First-principles data

optPBE-vdW gives the (110) surface of MgY2Sc (P4/mmm) (7.4 Å film) a density of states within about 0.2 eV of the Fermi level of 2.050 states/eV per atom.
HSEsol gives ScPdGa(11-20) (P-6m2) (10.9 Å thick film) a density of states within about 0.2 eV of the Fermi level of 0.460 states/eV per atom.
r2SCAN+rVV10 gives the (10-10) surface of Mn3Cu4Ge2 (P-62m) (17.9 Å film) a density of states within about 0.2 eV of the Fermi level of 0.354 states/eV per atom, a spin polarisation near the Fermi level of -7.47 % and a largest spin moment on one atom of 4.053 μB.
r2SCAN predicts that PdNi2Ge2(0 1 0) (Pm) (12.9 Å thick film) has a density of states within about 0.2 eV of the Fermi level of 0.465 states/eV per atom.
HSEsol predicts that FeZn2(0 0 1) (I41/amd) (16.3 Å thick film) has a density of states within about 0.2 eV of the Fermi level of 0.211 states/eV per atom, a spin polarisation near the Fermi level of 1.89 % and a largest spin moment on one atom of 3.020 μB.
PBEsol gives a (001) film of SrCo4Ge6 (about 8 Å thick (on the ordered crystal's own axes), with Sn for the outermost Ge) a density of states within about 0.2 eV of the Fermi level of 0.524 states/eV per atom.
HISS predicts that Au3Ag2Zn2(0 0 1) (C2/m) (12.6 Å thick film) (remark: doubtful) has a density of states within about 0.2 eV of the Fermi level of 0.260 states/eV per atom.
HSE06 gives SrPdSb (P-6m2) a density of states within about 0.2 eV of the Fermi level of 0.436 states/eV per atom and a mean Fermi velocity of 7.058 10⁵ m/s.
SCAN+rVV10 gives a (100) film of FePt8 (slab thickness ca. 8 Å, Miller indices {110} in the underlying cubic lattice, Ag substitution at the outermost Pt positions) a density of states within about 0.2 eV of the Fermi level of 0.549 states/eV per atom, a spin polarisation near the Fermi level of -17.57 % and a largest spin moment on one atom of 3.487 μB.
HSE06 gives Sc2InSe(11-20) (P63/mmc) (5.4 Å thick film) a density of states within about 0.2 eV of the Fermi level of 0.617 states/eV per atom.
HSE06+D3(BJ) predicts that CuNb2Se6 (C2/m) has a density of states within about 0.2 eV of the Fermi level of 0.328 states/eV per atom.
HSE06 predicts that a (0001) film of Mn2Ga2Si (thickness t ≈ 10 Å (ordered-cell indices), Al substitution at the outermost Ga sites) has a density of states within about 0.2 eV of the Fermi level of 0.332 states/eV per atom, a spin polarisation near the Fermi level of -52.75 % and a largest spin moment on one atom of 3.689 μB.
PBEsol predicts that CaIrGaAl (C2/m) has a density of states within about 0.2 eV of the Fermi level of 0.495 states/eV per atom, a shear modulus (Hill average) of 36.80 GPa, a Young's modulus (Hill average) of 92.47 GPa, a Poisson's ratio (Hill average) of 0.257, a longitudinal speed of sound in a polycrystal of 3.965 km/s and a transverse speed of sound in a polycrystal of 2.269 km/s.
r2SCAN gives FeCo4Ni2(11-20) (R3m) (6.1 Å thick film) a density of states within about 0.2 eV of the Fermi level of 0.805 states/eV per atom, a spin polarisation near the Fermi level of -68.69 % and a largest spin moment on one atom of 3.224 μB.
PBEsol predicts that Ta2WCu(1 1 0) (P4/mmm) (4.6 Å thick film) has a density of states within about 0.2 eV of the Fermi level of 0.913 states/eV per atom.
WC gives Pd7GaAs2(1 0 0) (I4/mmm) (3.9 Å thick film) a density of states within about 0.2 eV of the Fermi level of 0.564 states/eV per atom.
HSE06 gives a (10-10) slab of potassium hexachloroniobate(IV) (P-3m1) (11.9 Å thick film) a density of states within about 0.2 eV of the Fermi level of 0.445 states/eV per atom.
PBEsol gives a (100) film of CaPdAuGa2 (thickness t ≈ 8 Å (ordered-cell indices), Cd substitution at the outermost Au sites) a density of states within about 0.2 eV of the Fermi level of 0.565 states/eV per atom.
PBEsol predicts that Ba3CaMg2(1 1 0) (P4/mmm) (9.0 Å thick film) has a density of states within about 0.2 eV of the Fermi level of 1.449 states/eV per atom.
HSE06 gives NbWMo(0 0 1) (C2/m) (9.0 Å thick film) a density of states within about 0.2 eV of the Fermi level of 0.534 states/eV per atom.
HSE06 gives La3IrPt2(1 0 0) (C2/m) (20.6 Å thick film) a density of states within about 0.2 eV of the Fermi level of 0.498 states/eV per atom.
HSE06 predicts that TiAgAl2(1 1 0) (P4mm) (4.2 Å thick film) has a density of states within about 0.2 eV of the Fermi level of 0.550 states/eV per atom.
HSE06 gives Ag4Cu (Cmcm) a density of states within about 0.2 eV of the Fermi level of 0.221 states/eV per atom.
rev-vdW-DF2 predicts that TiTa4Nb5(1 1 0) (P4/mmm) (9.3 Å thick film) has a density of states within about 0.2 eV of the Fermi level of 1.450 states/eV per atom.